Calculated properties

orthorhombic ordered Ba0.5Ca0.5Ga2 (Immm, No. 71)
functional: DFT-r2SCAN
formation enthalpy: -0.5 eV/atom

KAgMnBr6 (P312)
functional: r2SCAN+U+rVV10
abs(CQ) for Br: 220 MHz
Br NQR frequency ν_NQR (highest line): 120 MHz